Compound & Space group & Case & Method & Result \\
\hline
In & I4/mmm & - & r²SCAN & average DOS within approximately ±0.2 eV of the Fermi level 0.415 states/eV per atom; mean magnitude of the group velocity on the Fermi surface 15.95 10⁵ m/s \\
orthorhombic Co$_{2}$PtSi$_{6}$ & No. 71 & at the lattice parameters of Co$_{2}$NiSi$_{6}$ & DFT-LDA & average DOS within approximately ±0.2 eV of the Fermi level 0.217 states/eV per atom \\